DFT results

Crystal	Symmetry	System	Theory	Remark	Result
RhGa4Al	I4/mcm	Fe(Al) defect, doped with 25% iron	DFT-r2SCAN	-	near-Fermi-level density of states (DOS, window half-width ≈ 0.4 eV) 0.367 states/eV per atom; spin polarisation near the Fermi level 0.08 %; net spin magnetic moment per cell 2.746 Bohr magnetons; maximum spin magnetic moment on a single atom 2.970 Bohr magnetons
LiScSi2O6 pyroxene	C2/c	(001) surface plane, 10.1-Å-thick slab	MS-PBEl	-	ionization potential 5.78 eV
CrSnO2	P63/mmc	V(Sn) (q = 0) defect, calculated in a cell of 32 atoms	DFT-HSE06	doubtful	near-Fermi-level density of states (DOS, window half-width ≈ 0.4 eV) 0.089 states/eV per atom; spin polarisation near the Fermi level -0.30 %
Y3C	R-3m	(11-20) surface, 8.9 Å film	DFT-PBEsol	-	near-Fermi-level density of states (DOS, window half-width ≈ 0.2 eV) 1.133 states/eV per atom